Calculated properties

GaPF6 (R-3) by r2SCAN -> formation energy -2.56 eV per atom
monoclinic InO₆Sb₃ (P2₁, #4) by r²SCAN+rVV10 -> formation energy -1.46 eV per atom
PbTiO3 (P4122) by HSE06 -> formation energy -2.34 eV per atom; vs observed: PbTiO3 (P4mm): formation enthalpy -1195 kJ/mol (298 K)
OsSi2 (Cmce) by r2SCAN -> formation energy -0.48 eV per atom; vs observed: formation enthalpy -24.6 kcal/mol (298 K)
Sr2LaMgIr (P4/mmm) by r2SCAN -> formation energy -0.30 eV per atom
orthorhombic Cs₂Te₃Zr (Cmcm, #63) by r2SCAN -> formation energy -1.28 eV per atom
hexagonal CuSiZn (P6₃/mmc, #194) by r2SCAN -> formation energy 0.26 eV per atom
tetragonal S₂V (I4/m, #87) by r2SCAN -> formation energy -0.97 eV per atom
TlPbF3 (R3m) by r²SCAN+rVV10 -> formation energy -2.25 eV per atom
rhombohedral Be₇ScTa (R3̄m, #166) by r2SCAN -> formation energy -0.21 eV per atom
monoclinic Bi₂CrFeO₆ (P2₁, #4) by r2SCAN -> formation energy -1.64 eV per atom
tetragonal Mn₅O₈Zn₃ (P4̄, #81) by r²SCAN+U -> formation energy -1.86 eV per atom
MgIn4N5 (I-4) by r²SCAN+rVV10 -> formation energy -0.13 eV per atom
orthorhombic BiGeTe₃ (Cmc2₁, #36) by r²SCAN+rVV10 -> formation energy -0.19 eV per atom
cubic SSe₃Y₄ (Pm3̄m, #221), spin polarization neglected by r²SCAN+rVV10 -> formation energy -2.08 eV per atom
tetragonal CdZr (P4/mmm, #123) by r2SCAN -> formation energy -0.15 eV per atom
tetragonal Ag₂As₂O₁₂SiThZn₂ (I4₁/acd, #142) by r2SCAN -> formation energy -1.90 eV per atom
Pt3Se4 (R-3m) by r²SCAN+D4 -> formation energy -0.39 eV per atom
monoclinic Ba₃Sb (C2/m, #12) by r²SCAN+rVV10 -> formation energy -0.81 eV per atom
orthorhombic LaO₃Sr₂ (Immm, #71) by r2SCAN -> formation energy -2.94 eV per atom
Pb2Hf7O16 (R-3) by r2SCAN -> formation energy -3.37 eV per atom
tetragonal Ga₂PbTe₄ (I422, #97) by r²SCAN+rVV10 -> formation energy -0.38 eV per atom
monoclinic Ga₄Nb₃O₄₈Sb₄Sc₄TaTi₈ (Cm, #8) by r2SCAN -> formation energy -2.80 eV per atom
tetragonal AsHgNaS₄ (I4̄, #82) by r²SCAN+rVV10 -> formation energy -0.42 eV per atom